Computed values

| Crystal | Space group | System | Method | Remark | Result |
|---|---|---|---|---|---|
| TiMoNi₂Al₄ | #25 | neutral Vac(Al) (next to 6 Al, 2 Mo, 2 Ni and 2 Ti), 32-atom cell | BLYP | - | density of states within about 0.4 eV of the Fermi level 0.687 states/eV per atom |
| Ag₂CdGeSe₃Te | #8 | (010) face, 12.6 Å film | DFT-PBEsol | - | calculated smallest direct gap 0.802 eV |
| VNi₃Se₄ | #215 | Ta(V), 1 in 4 | DFT (LDA) | - | density of states within about 0.4 eV of the Fermi level 0.855 states/eV per atom |
| Ta₃Mo₂ | #139 | Mn(Mo), 1 in 10 | DFT-r2SCAN | - | substitution energy 0.41 eV |
| PdCuGaO₄ | #74 | neutral Ga(Cu), 28-atom cell, from the pure elements | r2SCAN+D3(BJ)-ATM | - | formation energy -2.11 eV |
| AuCu2Sn4 | - | (0001) film, about 9 Å thick (on the ordered crystal's own axes) | HSEsol | - | density of states within about 0.2 eV of the Fermi level 0.379 states/eV per atom |
| TlSnGaF6 | P3 | Pb substituting for Sn, 1 in 6 | DFT-r2SCAN | - | substitution energy -0.67 eV |
| Ge₆C | #12 | As(Ge) (site 5 of 6), 1 in 24 | optB88-vdW | doubtful: it includes the strain energy of another functional's geometry | substitution energy 0.22 eV |